DFT results

r²SCAN with HSE06 band edges gives Pt on La's site in cubic La2O3 in Ia-3 (on the 24d site with 6 O neighbours at a mean 2.45 Å) (remark: such peaks were too low in GaN) a vertical emission energy for radiative hole capture by the -3 state of 1.83 eV.

r²SCAN with HSE06 band edges + a polaron self-interaction correction gives the Ba$_\text{Al}$ defect in YAl$_3$N$_4$ in Cm (an ordered alloy, on the 2a site with 4 N neighbours at a mean 1.96 Å) (remark: such peaks were too low in GaN; this method missed its lab check on levels) an emission peak energy for radiative electron capture in charge state 0 of 2.34 eV.

r²SCAN with HSE06 band edges gives Ag on Si's site in HfSiO4 in I41/amd (remark: such peaks were too low in GaN) an emission peak energy for radiative electron capture in charge state -1 of 3.27 eV.

r²SCAN+rVV10 with HSE06 band edges gives the Pd$_\text{Hf}$ defect in 1T-HfS$_2$ (remark: a lower state may be missing; such peaks were too low in GaN) a vertical emission energy for radiative hole capture by the -1 state of 0.66 eV.

r²SCAN with HSE06 band edges gives the Pd$_\text{Mg}$ defect in ordered Mg$_{0.125}$Zn$_{0.875}$Se in F$\bar{4}$3m (an ordered alloy) (remark: such peaks were too low in GaN) a vertical emission energy for radiative hole capture by the -1 state of 1.34 eV.

r²SCAN with HSE06 band edges gives Ni on Zn's site in MgZn3Se4 in P-43m (an ordered alloy) (remark: such peaks were too low in GaN; this method missed its lab check on levels) a vertical emission energy for radiative hole capture by the -1 state of 1.81 eV.

r²SCAN with HSE06 band edges predicts that the H$_\text{i}$ defect in luzonite Ga$_{0.75}$Al$_{0.25}$As in P$\bar{4}$3m (an ordered alloy) (remark: a lower state may be missing; such peaks were too low in GaN) has an emission peak energy for radiative electron capture in charge state 0 of 0.86 eV.